At the LDA level, the (10-11) surface of TiNi6Ge6 (P6/mmm) (11.3 Å film) (remark: doubtful: it includes the strain energy of another functional's geometry) shows a surface energy per unit area of 1.70 J/m^2. According to MACE-MPA-0 (machine-learned potential), the (10-10) surface of YScIr (P-62m) (12.2 Å film) has a surface energy per unit area of 1.08 J/m^2. At the r2SCAN+D3(BJ)+SOC level, a (11-20) slab of SnGe3C2 (P3m1) (slab thickness = 3.6 Å) (remark: doubtful: it includes the strain energy of another functional's geometry) shows a surface energy per unit area of 0.97 J/m^2. At the r2SCAN level, a (101) slab of Zr4ZnGa intermetallic (P4/mcc) (slab thickness = 4.1 Å) shows a surface energy per unit area of 1.72 J/m^2. At the r2SCAN+rVV10 level, a (010) slab of barium bismuth oxide BaBi2O6 (Fddd) (slab thickness = 8.1 Å) shows a surface energy per unit area of 0.88 J/m^2. At the PET-OMat-S (machine-learned potential) level, a (11-20) slab of cadmium mercury zinc telluride CdHg3ZnTe5 (R3m) (slab thickness = 6.8 Å) shows a surface energy per unit area of 0.14 J/m^2. According to PBEsol, the (110) surface of Ba4SrAu (P21/m) (10.6 Å film) has a surface energy per unit area of 0.34 J/m^2. At the PET-OMAD-S (machine-learned potential) level, the (11-20) surface of KBiSeTe (R3m) (10.9 Å film) shows a surface energy per unit area of 0.40 J/m^2. At the PBEsol level, a (100) slab of Ta4CS5 (C2/m) (slab thickness = 21.9 Å) shows a surface energy per unit area of 0.36 J/m^2. At the SevenNet-l3i5 (machine-learned potential) level, a (10-10) slab of Ca2CuAl3 intermetallic (P63/mmc) (slab thickness = 14.5 Å) shows a surface energy per unit area of 0.59 J/m^2. According to PBEsol, a (110) slab of cubic BAs (slab thickness = 22.0 Å) has a surface energy per unit area of 1.71 J/m^2. At the SevenNet-l3i5 (machine-learned potential) level, a (100) slab of hafnium zirconium carbide Hf2ZrC3 (I4/mmm) (slab thickness = 9.8 Å) shows a surface energy per unit area of 2.98 J/m^2. At the HSE06 level, a (010) slab of scandium zinc silicide Sc6Zn5Si (Cmmm) (slab thickness = 7.0 Å) (remark: doubtful: it includes the strain energy of another functional's geometry) shows a surface energy per unit area of 1.45 J/m^2. At the PET-OMat-S (machine-learned potential) level, the (010) surface of AgCdAlTe3 (Cm) (4.4 Å film) shows a surface energy per unit area of 0.18 J/m^2. At the PET-OMAD-S (machine-learned potential) level, a (101) slab of Mg3PtAu2 intermetallic (P4/mmm) (slab thickness = 12.1 Å) shows a surface energy per unit area of 1.24 J/m^2. According to r2SCAN, the (001) surface of Ni2AuCu8 (C2/m) (16.5 Å film) has a surface energy per unit area of 2.23 J/m^2. At the vdW-DF3-opt2 level, a (100) slab of gallium antimonide GaSb (I-4m2) (slab thickness = 8.2 Å) (remark: doubtful: it includes the strain energy of another functional's geometry) shows a surface energy per unit area of 0.55 J/m^2. According to r2SCAN+D3(BJ)-ATM, a (11-20) slab of indium aluminum oxide InAlO3 (R3c) (slab thickness = 5.1 Å) (remark: doubtful: it includes the strain energy of another functional's geometry) has a surface energy per unit area of 1.56 J/m^2. According to PBEsol, a (110) slab of Sn2PbSSe2 (I4/mmm) (slab thickness = 8.9 Å) has a surface energy per unit area of 0.32 J/m^2. At the HSE06 level, the (001) surface of LaPdGe2 (Cmcm) (6.6 Å film) (remark: doubtful: it includes the strain energy of another functional's geometry) shows a surface energy per unit area of 1.09 J/m^2. According to LDA, the (100) surface of SrCu2SiS4 (I-42m) (9.2 Å film) (remark: doubtful: it includes the strain energy of another functional's geometry) has a surface energy per unit area of 0.75 J/m^2. At the LDA level, the (100) surface of CuIn2AsSe2 (I-4m2) (4.2 Å film) (remark: doubtful: it includes the strain energy of another functional's geometry) shows a surface energy per unit area of 0.48 J/m^2. At the HSE06 level, a (101) slab of V5Mo4Rh intermetallic (P4/mmm) (slab thickness = 5.9 Å) (remark: doubtful: it includes the strain energy of another functional's geometry) shows a surface energy per unit area of 3.17 J/m^2. At the rVV10 level, the (110) surface of Sc5CN4 (I4/m) (10.1 Å film) (remark: doubtful: it includes the strain energy of another functional's geometry) shows a surface energy per unit area of 2.10 J/m^2. According to PBEsol, a (11-20) slab of beryllium mercury sulfide BeHgS2 (R3m) (slab thickness = 5.6 Å) has a surface energy per unit area of 0.27 J/m^2. According to SCAN+rVV10, a (11-20) slab of MgKSbCl6 (P312) (slab thickness = 10.0 Å) (remark: doubtful: it includes the strain energy of another functional's geometry) has a surface energy per unit area of 0.25 J/m^2. According to PET-OMAD-S (machine-learned potential), the (100) surface of YB2C (Pbam) (6.7 Å film) has a surface energy per unit area of 2.49 J/m^2. At the PET-OMat-S (machine-learned potential) level, a (100) slab of Ru2Ir3Co2 intermetallic (C2/m) (slab thickness = 8.7 Å) shows a surface energy per unit area of 2.43 J/m^2. According to PET-OMat-S (machine-learned potential), a (110) slab of calcium yttrium sulfide CaYS2 (P4/mmm) (slab thickness = 11.0 Å) has a surface energy per unit area of 0.48 J/m^2. According to HSE06, a (100) slab of tin manganese telluride Sn2MnTe4 (C2/m) (slab thickness = 6.8 Å) (remark: doubtful: it includes the strain energy of another functional's geometry) has a surface energy per unit area of 0.25 J/m^2. According to PET-OMat-S (machine-learned potential), a (010) slab of nickel tungsten oxide NiWO4 (P21/c) (slab thickness = 9.3 Å) has a surface energy per unit area of 0.86 J/m^2. According to r2SCAN+rVV10, a (110) slab of Ti2WRh intermetallic (P4/mmm) (slab thickness = 8.7 Å) has a surface energy per unit area of 2.94 J/m^2.